First-principles data

* scheelite europium vanadate(001), 8.5 Å film: GGA-PBEsol net spin moment 1.00 Bohr magnetons per atom
* AgCu2Al (space group P4mm), (110) surface, 8.7 Å film: GAM WF 4.53 eV
* Mg4ZnGa(110) (space group No. 123), 6.9 Å film: GGA-PBEsol (remark: doubtful) electronic DOS in a window of about ±0.2 eV centered on the Fermi energy 0.474 states/eV per atom
* Ti3Pt4Si4 (space group No. 71): r2SCAN meta-GGA K_0 201 GPa
* hcp Al (space group P63/mmc): LAK electronic DOS in a window of about ±0.4 eV centered on the Fermi energy 0.374 states/eV per atom
* MgScAu2(11-20) (space group No. 194), 11.3 Å film: r2SCAN meta-GGA WF 3.96 eV
* BaCa2LaNi (space group No. 123), neutral barium vacancy (V_Ba), 30-atom cell, from the pure elements: GGA-PBEsol ΔE_f 0.98 eV
* CaGeO3 (space group C2/c), (001) surface, 8.0 Å film: HSE06 hybrid DFT surface energy per unit area 1.04 J m⁻²